[HSE06 on r2SCAN geometries] low-density non-crystalline InGaZnO₄ (mass density 5.53 g/cm³), O atom (bonded to 2 Ga and 1 Zn; 3.95 Å from the defect) at interstitial H (charge +1; as a hydroxyl; nearest metals Zn at 2.5 Å, In at 2.6 Å, Zn at 2.6 Å, Ga at 2.7 Å and Zn at 2.9 Å) (remark: such values missed their lab check; a learned potential made the glass; the structure isn't a minimum in HSE06; includes a lasting rearrangement of the glass): ¹⁷O quadrupolar coupling constant C_Q = 5.59 MHz